First-principles data

With r2SCAN, we obtain for a (100)-oriented L12 VRh$_3$ surface (VRh termination above 2 Rh) a work function φ of 4.9 eV. Calculations on the (111) face of perovskite-type TmRh3B (TmRh3-terminated, with B beneath) with r2SCAN yield a work function φ of 4.5 eV. With r2SCAN, we obtain for the (001) surface of Mg5In5Ga2 (C2/m) (ending in MgIn2 over Mg2In) a work function φ of 4.0 eV. With r2SCAN, we obtain for the (10-11) surface of Nb3VS6 (P6322) (ending in Nb over S, S, Nb, S, S, Nb, S, S, Nb, S and V) a work function φ of 4.0 eV. Calculations on a (001)-oriented Sr$_2$CaMg surface (P4mm, No. 99) (Sr termination above Mg) with r2SCAN yield a work function φ of 2.8 eV. Calculations on a (100)-oriented Co$_3$Ge$_4$ surface (C2/m, No. 12) (Ge termination above Co) with r2SCAN yield a work function φ of 4.5 eV. With r2SCAN, we obtain for a (10$\bar{1}$0)-oriented Ti$_3$Se$_4$ surface (P6$_3$/m, No. 176) (Se termination above Se and Se) a work function φ of 4.8 eV. With r2SCAN, we obtain for the (10-11) surface of 1H-CaAlSi (P-6m2) (ending in Al over Ca) a work function φ of 3.9 eV.